Computed values

| compound | space group | system | method | result |
|---|---|---|---|---|
| Al4NP2Bi | P-4m2 | on the lattice of Al4NP2Sb | r²SCAN | calculated electronic band gap 0.00 eV |
| Ca3SrTe2S2 | Cmmm | - | WC | electron band mass 0.34 m0 |